Computed values

CsKSeF₆ (P312) / PET-MAD-S 1.6+D3(BJ) (machine-learned potential) / E_form -2.39 eV atom⁻¹